DFT results

Formula	Symmetry	System	Functional	Remark	Formation energy [eV]
cubic Cu3SbSe4	P-43m, cubic	neutral vacancy on the Cu sublattice (V_Cu), pure-element reservoirs, 32-atom supercell	DFT (LDA)	doubtful: it includes the strain energy of another functional's geometry	0.94
orthorhombic ordered ZnSe0.75Te0.25	Amm2, orthorhombic	neutral vacancy on the Zn sublattice (V_Zn) (next to 3 Se and 1 Te), pure-element reservoirs, 32-atom supercell	r2SCAN+D3(BJ)	-	3.05
Na2TiF6	P-31m	neutral F vacancy, 27-atom cell, from the pure elements	SOGGA	doubtful: it includes the strain energy of another functional's geometry	5.33
K2PdF3Cl	Amm2	neutral Cl vacancy, 28-atom cell, from the pure elements	DFT-PBEsol	-	2.45
MgY2GeO6	R-3	neutral Mg vacancy, 40-atom cell, from the pure elements	PET-OMat-S (machine-learned potential)	-	7.75
rhombohedral Zn2Cr3AlSe8	R-3m, rhombohedral	neutral Zn on the Cr site (Zn_Cr), pure-element reservoirs, 28-atom supercell	DFT-PBEsol	-	0.80
rhombohedral PbCdSe2	R3m, rhombohedral	neutral vacancy on the Pb sublattice (V_Pb), pure-element reservoirs, 28-atom supercell	MACE-MPA-0 (machine-learned potential)	doubtful: it includes the strain energy of another functional's geometry	1.19
trigonal ordered PtS0.8Se1.2	P3m1, trigonal	neutral Li interstitial (Li_i), pure-element reservoirs, 60-atom supercell	optB88-vdW	doubtful: it includes the strain energy of another functional's geometry	-0.97